DFT results

AgCuCdSiSe4 in I-4, N on Se's site, in the growth that favours it most | r2SCAN with HSE06 band edges (remark: further charges may be stable) | formation energy with Fermi level at valence band top (charge 0): 3.28 eV | formation energy with Fermi level at valence band top (charge -1): 3.67 eV
BaCrS2 (1 0 0) in P4/nmm, no. 129, outermost layer BaCrS2, subsurface BaCrS2 | r²SCAN | work function: 3.39 eV
As2PtSi3 in P1, no. 1, silicon-site vacancy (VSi), site 1a at 0.19 0.75 0.84, in the growth that favours it most | r2SCAN with HSE06 band edges (remark: further charges may be stable) | formation energy with Fermi level in mid gap: 1.93 eV
La2MoO6 in I41/acd, no. 142, neutral lanthanum-site vacancy (VLa), La-rich | r²SCAN | unrelaxed formation energy: 15.55 eV | change of net moment: 1 μB
Ga2O3, F migration by the vacancy mechanism, β-phase, on O's site, paired with a vacancy of O, charge +3 | r²SCAN (remark: The guest and the vacancy have formal charges of one sign, so they may repel, and be kept together only by the definition; this method missed its lab check) | migration barrier (along [0 1 0]): 1.29 eV
AgBaScSeTe2 in Cmcm, no. 63, diffusion of interstitial silver, ion charge: 1, path: the easiest that leads in all three directions | r2SCAN+rVV10 on a learned potential's paths | migration barrier in all three directions: 0.98 eV
AsSbTe3 (1 0 0) in C2/m, no. 12, outermost layer Te, subsurface AsTe | r2SCAN+rVV10 | outer atoms move out from slab middle (Te): -0.03 Å
Mg2CdS3 in Fdd2, N on S's site, site 16b at 0.0 0.25 0.37 | HSE | transition level above valence band (0/-1): 1.03 eV | transition level below conduction band (0/-1): 2.54 eV
O6SnTi2 in P-31m, no. 162, antimony substituting for tin (SbSn) | r2SCAN with HSE06 band edges | zero phonon line (hole capture at charge -1): 2.81 eV | relaxation energy (hole capture at charge -1): 0.75 eV | mean phonon energy (hole capture at charge -1): 68 meV | lower bound on the Huang Rhys factor (hole capture at charge -1): 11.0 | classical barrier to nonradiative capture (hole capture at charge -1): 1.41 eV | emission peak if radiative (hole capture at charge -1): 2.06 eV
Cu2S3Te (0 1 0) in Cc, no. 9, outermost layer CuS, subsurface S, from the bulk band edges | r²SCAN | ionization energy: 4.77 eV
MgS2Zn in Pmc21, no. 26, aluminum substituting for zinc (AlZn), in the growth that favours it most | r2SCAN with HSE06 band edges | formation energy with Fermi level in mid gap: -0.49 eV
SiS2 in P21/c, P on S's site, site 4e at 0.25 0.14 0.49 | r2SCAN+rVV10 with HSE06 band edges | transition level above valence band (+1/0): 1.10 eV | transition level below conduction band (+1/0): 2.99 eV | transition level above valence band (0/-1): 2.24 eV | transition level below conduction band (0/-1): 1.84 eV